According to GGA-PBEsol, the V(Mg) (q = 0) defect (next to 3 S and 1 Se) in Mg2Zn3S4Se (Cm, #8) (30-site supercell) (remark: doubtful) has a net spin magnetic moment per cell of 0.313 μB and a highest spin magnetic moment among all atomic sites of 0.072 μB. According to HSE06 hybrid DFT, the V(Yb) (q = 0) defect in YbNi4Au (F-43m, #216) (24-site supercell) (remark: doubtful) has a net spin magnetic moment per cell of 12.15 μB. At the r2SCAN meta-GGA level, Ir substituting for Ti in rutile TiO2 (P42/mnm) (1 in 8) shows a net spin magnetic moment per cell of 1 μB and a highest spin magnetic moment among all atomic sites of 0.508 μB. At the rVV10 level, Mn substituting for Sb (3-fold site) in Sb2AsS2 (C2/m) (1 in 12) shows a net spin magnetic moment per cell of 3.999 μB and a highest spin magnetic moment among all atomic sites of 3.712 μB. At the GGA-PBEsol level, the Sr(K) defect (6-fold site) in K3ReH6 (Fm-3m, #225) (1-in-12 replacement) shows a net spin magnetic moment per cell of 7.001 μB and a highest spin magnetic moment among all atomic sites of 1.660 μB. According to LAK, the Br(Te) defect (site 1 of 6) in a sheet of Sc2BiSbTe6 (1-in-12 replacement) (remark: doubtful) has a net spin magnetic moment per cell of 0.333 μB and a highest spin magnetic moment among all atomic sites of 0.078 μB. According to r2SCAN meta-GGA, the Re(Ge) defect in thortveitite-type In2Ge2O7 (C2/m, #12) (1-in-8 replacement) (remark: doubtful: the moment doesn't fit the electron count, so bands are partly filled on this k-mesh) has a net spin magnetic moment per cell of 2.215 μB and a highest spin magnetic moment among all atomic sites of 0.939 μB. According to EV93, the As(O) defect (next to 1 Si) in sillimanite (Al2SiO5) (Pnma, #62) (1-in-20 replacement) has a net spin magnetic moment per cell of 0.998 μB and a highest spin magnetic moment among all atomic sites of 0.366 μB. At the HISS level, the v(V) (q = 0) defect (site 1 of 2) in VSe2 (P6_3/mmc, #194) (36-site supercell) shows a net spin magnetic moment per cell of 8.224 μB and a highest spin magnetic moment among all atomic sites of 1.772 μB. According to GGA-PBEsol, the V(Sr) (q = 0) defect in SrCo2Zn3 (P6/mmm, #191) (36-site supercell) (remark: doubtful: the moment doesn't fit the electron count, so bands are partly filled on this k-mesh) has a net spin magnetic moment per cell of 0.678 μB and a highest spin magnetic moment among all atomic sites of 1.057 μB. At the EV93 level, the Eu(Y) defect in BaYF5 (C2/c, #15) (1-in-4 replacement) shows a net spin magnetic moment per cell of 6.018 μB and a highest spin magnetic moment among all atomic sites of 5.906 μB. At the GGA-PBEsol level, the Mg(Na) defect in K2NaInBr4 (P2/m, #10) (1-in-4 replacement) (remark: doubtful: the moment doesn't fit the electron count, so bands are partly filled on this k-mesh) shows a net spin magnetic moment per cell of 0.666 μB and a highest spin magnetic moment among all atomic sites of 0.044 μB. According to r²SCAN+rVV10, the Sn(Nb) (q = 0) defect in LiNbFeSn (F-43m, #216) (32-site supercell) (remark: doubtful) has a net spin magnetic moment per cell of 0.980 μB and a highest spin magnetic moment among all atomic sites of 1.222 μB. At the r2SCAN meta-GGA level, the Si(O) defect (next to 1 Ni) in Ba3NiO4 (R-3c, #167) (12.5% Si-doped) shows a net spin magnetic moment per cell of 4 μB and a highest spin magnetic moment among all atomic sites of 1.403 μB. According to GGA-PBEsol, the Fe(Mn) (q = 0) defect (next to 12 Mn) in Mn7Fe (Fm-3m, #225) (32-site supercell) (remark: doubtful) has a net spin magnetic moment per cell of 2.068 μB. According to WC, a neutral Sb vacancy in B4PAsSb2 (I-42m) (32-atom cell) has a net spin magnetic moment per cell of 1 μB and a highest spin magnetic moment among all atomic sites of 0.227 μB. According to r2SCAN meta-GGA, the Sr(i) (q = 0) defect in SrCaMo2O8 (I-4m2, #119) (36-site supercell) has a net spin magnetic moment per cell of 0.000 μB. At the GGA-PBEsol level, the Ge(O) defect (6-fold site) in hexagonal La2O3 (1-in-18 replacement) shows a net spin magnetic moment per cell of 2.001 μB. At the GGA-PBEsol level, the Ge(In) defect in Rb2KInF6 (I4/m, #87) (1-in-4 replacement) shows a net spin magnetic moment per cell of 1 μB and a highest spin magnetic moment among all atomic sites of 0.278 μB. At the HSE12s level, the Hf(Gd) defect in GdCu4In (F-43m, #216) (1-in-4 replacement) (remark: doubtful) shows a net spin magnetic moment per cell of 21.25 μB and a highest spin magnetic moment among all atomic sites of 6.952 μB. According to GGA-PBEsol, S substituting for Br (2-fold site) in Rb2NaScBr6 (I4/m) (1 in 30) has a net spin magnetic moment per cell of 1 μB and a highest spin magnetic moment among all atomic sites of 0.554 μB. According to MS0, the Sn(Nb) defect in orthorhombic KNbO3 (1-in-8 replacement) (remark: doubtful: the moment doesn't fit the electron count, so bands are partly filled on this k-mesh) has a net spin magnetic moment per cell of 0.556 μB and a highest spin magnetic moment among all atomic sites of 0.040 μB. According to rVV10, the Sn(In) defect (site 4 of 6) in In3GaSe2S2 (P3m1, #156) (1-in-18 replacement) (remark: doubtful) has a net spin magnetic moment per cell of 0.333 μB and a highest spin magnetic moment among all atomic sites of 0.041 μB. According to GGA-PBEsol, the V(Br) (q = 0) defect in Sr2SbBr (R-3m, #166) (28-site supercell) (remark: doubtful) has a net spin magnetic moment per cell of 1.001 μB.